As measured, Fe (Im-3m) has a mean surface energy of 2.1 J/m² (generally measured just below the melting point). When the (001) surface plane of Fe in #227 (film 7.7 angstroms in thickness) is calculated with PBE, the surface energy is 2.56 J/m².